First-principles data

1. orthorhombic Al5Ag2Sr (Immm): r²SCAN energy of formation -0.22 eV/atom
2. hexagonal Sb2Si3O9 (P63/m): HSE06 energy of formation -2.33 eV/atom
3. orthorhombic AlBa4Si3 (Pmm2): revTPSS energy of formation -0.43 eV/atom
4. trigonal RhAl15Ge16O48 (P312): r²SCAN energy of formation -2.38 eV/atom
5. cubic Zn3Sc3N (Fd-3m): r²SCAN energy of formation -0.92 eV/atom
6. Ce3GeO8 (I-42m): r²SCAN energy of formation -3.19 eV/atom
7. KBaAsO4 (Pnma): r²SCAN energy of formation -2.30 eV/atom
8. trigonal Mg2PbF6 (P-31m): r²SCAN+rVV10 energy of formation -3.41 eV/atom